First-principles data

At the HSE06 level, B6BrK3O10 [R3m] shows a computed band-gap energy of 6.7 eV.

At the PBEsol against the same mixture level, Li3Cu2SbO6 [C2/m] (compare: mixture) shows a ΔE vs. competing-phase mixture (PBEsol) of 57 meV/atom.

At the r2SCAN level, GaLi2Pd [F-43m] shows a fraction of incident solar radiation absorbed by a flat surface of 17 %, a −Re(ε)/Im(ε) at a wavelength of 633 nm of 4.02, an optical reflectivity at a wavelength of 633 nm of 89 %, a visible light transmission (VLT) at 10 nm film thickness of 55 %, a reflectance contrast between polarisations at 633 nm of 0 points and an intermediate principal plasma energy normalized to the largest of 1.

At the r2SCAN level, C4CsO4Tl [I-4m2] shows a net spin moment of 0.0 μB per atom.

According to PBEsol, for the best-conducting or the mean polarisation, Ba2PtCu [P63/mmc] (wavelength: 633, thickness: 10) has a first plasmon energy E_p (best-conducting or mean polarisation) of 7.02 eV.

At the r2SCAN level, MgRu2P2 [I4/mmm] shows a calculated density of 6.48 g/cm3, an atomization energy per atom of 4.94 eV atom⁻¹ and a total DOS at the Fermi energy of 0.385 per eV per atom.

According to r2SCAN, MgHfN2 [R-3m] has an incompressibility of 197 GPa.

According to r2SCAN+rVV10, Ti8In4BN3 [P-3m1] has a ΔE_f of -1.1 eV atom⁻¹.

According to HSE06, Tc5ZnGa3Si6 [Cm] has a computed band-gap energy of 1.1 eV.

According to r2SCAN, Ca2N2Zn [I4/mmm] has a VB1–VB2 splitting at the VBM of 0.00 eV, a minimum energy separation to the next conduction band for states near the CBM of 2.87 eV and a smallest energy separation to the next band among states near the valence band maximum of 0.00 eV.

At the r2SCAN level, NbSbTc [I4/mmm] shows a calculated density of 9.10 g/cm3, an atomization energy per atom of 5.17 eV atom⁻¹ and a total DOS at the Fermi energy of 0.712 per eV per atom.

According to r2SCAN, C15 LaRh2 [Fd-3m] has a ΔE_f of -0.7 eV atom⁻¹.

At the r2SCAN+rVV10 level, HfTa4W [P4/mmm] shows a computed band-gap energy of 0.0 eV.

At the r2SCAN+rVV10 level, I3RbSr [R-3] shows a net spin moment of 0.0 μB per atom.

According to HSE06, Ir3Sb2Ta3Zn [Imm2] has a volume of 19 Å3/atom.

According to phonons alone in r2SCAN, at 300 K, IrSbTi6 [Pm-3] has an electron mean free path λ at 300 K (r2SCAN) of 1.0 nm.

According to r2SCAN+rVV10, F4HN [P21] has a calculated density of 2.13 g/cm3, an energy relative to competing phases of 9 meV/atom and an atomization energy per atom of 2.71 eV atom⁻¹.

At the r2SCAN level, GdFeH6 [R-3m] shows a maximum on-site magnetic moment of 6.93 Bohr magnetons, a saturation magnetic polarisation J_s of 1.13 T and a ferromagnetic stabilization energy relative to the lowest competing magnetic order of -9 meV per magnetic atom.

At the r2SCAN+rVV10 level, Ag2Cs3LiTe3 [Amm2] shows a lowest zone-centre optical mode frequency of 33 1/cm and a highest zone-centre vibrational frequency including the LO shift of 353 1/cm.

At the r2SCAN level, Cu4KSb2 [R-3m] shows a calculated density of 6.17 g/cm3, an energy relative to competing phases of 6 meV/atom, an atomization energy per atom of 3.24 eV atom⁻¹ and a total DOS at the Fermi energy of 0.24 per eV per atom.

According to HSE06, SnTe4Zn2 [I-4] has a net spin moment of 0.0 μB per atom.

According to r2SCAN, B2K3Nb3O12 [P31m] has an optical permittivity ε_opt of 4.14.

At the r2SCAN+D4 level, GeS2 [P42/nmc] shows a ΔE_f of -0.4 eV atom⁻¹. As measured, GeS2 (phase not stated) has a formation enthalpy of -125.4 kJ/mol (298 K).

At the r2SCAN level, MoNaO6Ta [R3] shows a ΔE_f of -2.5 eV atom⁻¹.